Simulation summary

compound & case & theory & remark & result \\
\hline
AlMe2Cl adsorbed on bare monoclinic WO3(001) & coverage 0.92 per nm², intact & ωB97M-V//r2SCAN+rVV10 & not checked against measurements; at best metastable, as a reacted form is lower in r2SCAN+rVV10 & adsorption energy referenced to half a gas-phase [AlMe2Cl]2 molecule -0.97 eV \\
clean GaAs(001)-β2(2×4) & reaction GaCH3(g) → GaCH3* (adsorption of a growth species), 2.55 nm² cell & ωB97M-V//r2SCAN+rVV10 & not checked against measurements; includes a rearrangement of the surface & adsorption energy E$_{ads}$ (negative if bound) -2.65 eV \\
AlMe2Cl adsorbed on bare Ru(0001) & coverage 0.99 per nm², intact & rev-vdW-DF2 & the same calculation in r2SCAN+rVV10 missed its lab check; at best metastable, as a reacted form is lower in r2SCAN+rVV10 & adsorption energy referenced to half a gas-phase [AlMe2Cl]2 molecule -1.23 eV \\
AlMe3 adsorbed on AlN(10-10), with one F on each top Al and one H on each top N & coverage 1.08 per nm², intact & rev-vdW-DF2//r2SCAN+rVV10 & not checked against measurements & E$_{ads}$ (vs. ½ Al2Me6) -0.31 eV \\
one molecule of NH$_{3}$ on a suspended single-layer h-BN nanosheet with a V$_{6}$ pore (one hexagon removed) whose 6 edge atoms are each decorated with one H & - & RPBE-D3(0) on r2SCAN+rVV10 geometries & r2SCAN+rVV10 missed its lab check on the few such cases measured; the molecule can also react with the sheet & adsorption energy at the physisorption minimum (negative for binding) -0.231 eV \\
one He atom on free-standing monolayer 1H-WS2 with two S vacancies, one in each face and as close as they can be & - & rev-vdW-DF2 on r2SCAN+rVV10 geometries & r2SCAN+rVV10 missed its lab check on the few such cases measured & adsorption energy at the physisorption minimum (negative for binding) -0.031 eV \\
clean GaP(110) slab & reaction InCl(g) → InCl* (adsorption of a growth species), 1.25 nm² cell & HSE06-D3(BJ)//r2SCAN+rVV10 & not checked against measurements & adsorption energy (negative if bound) -1.38 eV \\
single N$_{2}$ molecule on freestanding graphene with a pore formed by removing two fused rings (ten carbons) and capping each of the 8 edge atoms with one H & - & HSE06-D3(BJ) on r2SCAN+rVV10 geometries & r2SCAN+rVV10 missed its lab check on the few such cases measured & adsorption energy at the physisorption minimum (negative for binding) -0.127 eV \\
O adsorbed on Al/Ir-terminated IrAl(110) & 2.0 O atoms/nm², most stable site & RPBE on rescaled rev-vdW-DF2 geometries & the same calculation in rev-vdW-DF2 missed its lab check on pure metals & adsorption energy E$_{ad}$ of oxygen with μ_O = E(H$_{2}$O) − E(H$_{2}$) (gas-phase molecules, E$_{ad}$ < 0 exothermic) -0.01 eV \\
one Ar atom on free-standing monolayer 1H-MoS2 with one Mo vacancy & - & RPBE-D3(0) on r2SCAN+rVV10 geometries & r2SCAN+rVV10 missed its lab check on the few such cases measured & adsorption energy at the physisorption minimum (negative for binding) -0.084 eV \\
atomic O adsorbate on the Pd(111) slab & 1.7 O atoms/nm², most stable site & rev-vdW-DF2 & this method missed its lab check on pure metals & adsorption energy E$_{ad}$ of oxygen with μ_O = E(H$_{2}$O) − E(H$_{2}$) (gas-phase molecules, E$_{ad}$ < 0 exothermic) 0.91 eV \\
BH$_{3}$/m-HfO$_{2}$($\bar{1}$11) adsorption system, fluorinated surface with 18.3 fluorine atoms/nm² & coverage 0.76 per nm², intact & r2SCAN+rVV10 & not checked against measurements; the surface is metastable, as it has a lower form & adsorption energy E$_{ads}$, with ½ E(B$_{2}$H$_{6}$) as the adsorbate reference 0.26 eV \\
atomic O on the Si-terminated tetragonal WSi2(112) surface & 1.2 O atoms/nm², most stable site & r2SCAN+rVV10 on rescaled rev-vdW-DF2 geometries & the same calculation in rev-vdW-DF2 missed its lab check on pure metals & adsorption energy E$_{ad}$ of oxygen with μ_O = E(H$_{2}$O) − E(H$_{2}$) (gas-phase molecules, E$_{ad}$ < 0 exothermic) -1.15 eV \\
atomic H adsorbate on the W(110) slab & 1.8 H atoms/nm², most stable site & rev-vdW-DF2 & this method missed its lab check on pure metals & energy change per hydrogen atom adsorbed from H$_{2}$ gas (negative if energy is released) -0.73 eV \\
AlCl3 adsorbed on bare InP(110) & coverage 0.68 per nm², intact & RPBE-D3//r2SCAN+rVV10 & the same calculation in r2SCAN+rVV10 missed its lab check & adsorption energy E$_{ads}$, with ½ E(Al$_{2}$Cl$_{6}$) as the adsorbate reference -1.46 eV \\
clean Si(001)-(2×1) surface & reaction GaCH3(g) → GaCH3* (adsorption of a growth species), 2.36 nm² cell & r2SCAN+rVV10 & not checked against measurements & adsorption energy E$_{ads}$ (negative if bound) -2.56 eV \\
single Ne atom on a freestanding 1H-WS$_{2}$ monolayer with one S vacancy in the top surface & - & HSE06-D3(BJ) on r2SCAN+rVV10 geometries & r2SCAN+rVV10 missed its lab check on the few such cases measured & adsorption energy (in its physisorption well on the upper side, negative if bound) -0.054 eV \\
AlCl3 adsorbed on fluorinated bixbyite Y2O3(111), with 9.3 F per nm² & coverage 0.52 per nm², intact & rev-vdW-DF2//r2SCAN+rVV10 & not checked against measurements; one of several forms of this termination & adsorption energy E$_{ads}$, with ½ E(Al$_{2}$Cl$_{6}$) as the adsorbate reference -2.20 eV \\
clean Si(001)-(2×1) surface with Ge as the topmost atomic layer & reaction GaCl(g) → GaCl* (adsorption of a growth species), 2.36 nm² cell & rev-vdW-DF2//r2SCAN+rVV10 & not checked against measurements & adsorption energy E$_{ads}$ (negative if bound) -1.10 eV \\
AlCl3 adsorbed on α-cristobalite SiO2(101) with 4.9 Cl per nm² & coverage 0.61 per nm², intact & r2SCAN+rVV10 & not checked against measurements & adsorption energy E$_{ads}$, with ½ E(Al$_{2}$Cl$_{6}$) as the adsorbate reference 0.11 eV \\
InN(0001)-(2×2)-In_ad, clean surface & reaction GaCH3(g) → GaCH3* (adsorption of a growth species), 1.30 nm² cell & r2SCAN+rVV10 & not checked against measurements & adsorption energy E$_{ads}$ (negative if bound) -2.61 eV \\
atomic O on the Si-terminated MnP-type RhSi(011) surface & axes b < a < c, 1.3 O atoms/nm², most stable site & BEEF-vdW on rescaled rev-vdW-DF2 geometries & the same calculation in rev-vdW-DF2 missed its lab check on pure metals & adsorption energy E$_{ad}$ of oxygen with μ_O = E(H$_{2}$O) − E(H$_{2}$) (gas-phase molecules, E$_{ad}$ < 0 exothermic) 0.15 eV \\
F adsorbed on Ni/Si-terminated NiSi(111) & axes b < a < c, 1.3 F atoms/nm², most stable site & RPBE on rescaled rev-vdW-DF2 geometries & the same calculation in rev-vdW-DF2 missed its lab check on pure metals & adsorption energy (F taken from gaseous HF minus ½ H2, negative if exothermic) -1.60 eV \\
AlMe3 adsorbed on a free monolayer of MoSe2 & coverage 0.66 per nm², intact & rev-vdW-DF2//r2SCAN+rVV10 & not checked against measurements & E$_{ads}$ (vs. ½ Al2Me6) -0.06 eV \\
AlMe2Cl adsorbed on amorphous Si3N4 with 4.3 NH2 and 4.3 NH per nm² & coverage 0.86 per nm², intact & ωB97M-V//r2SCAN+rVV10 & not checked against measurements; one small patch, and a learned potential made the glass; the surface is metastable, as it has a lower form & adsorption energy referenced to half a gas-phase [AlMe2Cl]2 molecule -1.31 eV \\
one Ne atom on free-standing graphene with a six-atom hole (one ring) whose 6 rim atoms are replaced by N & - & rev-vdW-DF2 on r2SCAN+rVV10 geometries & r2SCAN+rVV10 missed its lab check on the few such cases measured & adsorption energy at the physisorption minimum (negative for binding) -0.049 eV \\
atomic P on the Al-terminated γ-TiAl(110) surface & indices of the four-atom cell, 1.5 P atoms/nm², most stable site & r2SCAN+rVV10 on rescaled rev-vdW-DF2 geometries & the same calculation in rev-vdW-DF2 missed its lab check on pure metals; the slab may have a lower magnetic state & reaction energy ΔE of PH$_{3}$(g) → P(ads) + 3/2 H$_{2}$(g) (ΔE < 0 exothermic) -1.45 eV \\
AlMe3 adsorbed on chlorinated rutile TiO2(110), with 2.6 terminal Cl and 2.6 bridging Cl per nm² & coverage 0.87 per nm², intact & RPBE-D3//r2SCAN+rVV10 & not checked against measurements; depends on the slab's thickness; at best metastable, as a reacted form is lower in r2SCAN+rVV10 & E$_{ads}$ (vs. ½ Al2Me6) -0.58 eV \\
AlMe3 adsorbed on hydroxylated MgO(111), with 13.1 bridging OH per nm² & coverage 1.09 per nm², intact & rev-vdW-DF2//r2SCAN+rVV10 & not checked against measurements & E$_{ads}$ (vs. ½ Al2Me6) -1.03 eV \\
atomic C adsorbate on the Mo(110) slab & 1.8 C atoms/nm², most stable site & rev-vdW-DF2 & this method missed its lab check on pure metals & E$_{ad}$ for CH$_{4}$(g) → C(ad) + 2 H$_{2}$(g) (E$_{ad}$ < 0 exothermic) 1.07 eV \\
AlMe2Cl adsorbed on Co(0001), with a full layer of H in fcc hollows & coverage 1.19 per nm², intact & r2SCAN+rVV10 & not checked against measurements & adsorption energy referenced to half a gas-phase [AlMe2Cl]2 molecule 0.13 eV \\
atomic S on the Al-terminated RuAl(100) surface & 1.4 S atoms/nm², most stable site & r2SCAN+rVV10 on rescaled rev-vdW-DF2 geometries & the same calculation in rev-vdW-DF2 missed its lab check on pure metals & adsorption energy E$_{ad}$ of sulfur with μ_S = E(H$_{2}$S) − E(H$_{2}$) (gas-phase molecules, E$_{ad}$ < 0 exothermic) -1.90 eV \\